compound; system; functional; remark; log10 of the uptake rate on Ru(0001) over that on fluorinated Si3N4 (250 °C); log10 of the uptake rate on Ru(0001) over that on fluorinated Si3N4 (350 °C)
bare Ru(0001) versus amorphous Si3N4 with 4.3 F and 4.3 NH per nm²; initial uptake of bis(cyclopentadienyl)ruthenium with no inhibitor, precursor at 10 Pa; transition-state theory on optB88-vdW//r2SCAN+rVV10 (no better than guessing on published processes); "r2SCAN+rVV10 missed its lab check on sticking probabilities; first steps on ideal surfaces, not a film's selectivity; one patch of a glass that a learned potential made; the slab has a lower form; this approach missed its lab check on selectivity; uptake on Ru(0001) may be too high; uptake on fluorinated Si3N4 may be too high"; 20.1; 16.8